Simulation summary

At the HSE06 on r2SCAN+rVV10 geometries level, a GaSe-type In2SSe homobilayer with S-terminated inner faces and Se-terminated outer faces in AbbA BccB stacking, In pairs in the middle of each layer (registry given bottom first, anions in caps) (remark: not checked against measurements) shows a theoretical band-gap energy of 2.09 eV.
According to rev-vdW-DF2//r2SCAN+rVV10, the reaction O-H* + Si2Cl6 + NMe3 → O-Si(SiCl3)Cl2* + NMe3·HCl (first ligand exchange; SiCl3 = trichlorosilyl) on α-cristobalite SiO2(101) slab with 4.9 single Si–OH groups per square nanometer of surface (1.63 nm² supercell) (remark: not checked against measurements) has a coadsorption energy of the two molecules before reaction (negative when bound) of -1.44 eV and an overall reaction energy at the most favourable site found (isolated reactants → isolated products) of -1.30 eV.